Simulation summary

Compound, System, Functional, Remark, "Reaction energy E_rxn, non-interacting separate adsorbates [eV]"
dissociation of adsorbed PF3 into adsorbed PF2 and F on Ru(0001), -, RPBE//rev-vdW-DF2, not checked against measurements, 0.13
the reaction acac* + H2O* → Hacac* + OH* on Mo(111), "Hacac: acetylacetone (enol), acac: acetylacetonate", rev-vdW-DF2, not checked against measurements, 0.03